Simulation summary

HSE run on B8 Ca1 O16 Sr3 (P-1) finished: theoretical band-gap energy = 7.48 eV
r2SCAN+rVV10 run on Ag1 Ba2 P1(331) (Fm-3m) finished: surface energy = 0.64 J m⁻²
HSE run on Ir1 La2 O6 (P21/c) finished: theoretical smallest direct band-gap energy Eg,dir = 2.02 eV, theoretical band gap including spin-orbit coupling = 1.88 eV
r²SCAN run on Ba4CaTiNb2O12 (Cm) finished: enthalpy of formation = -3.28 eV atom⁻¹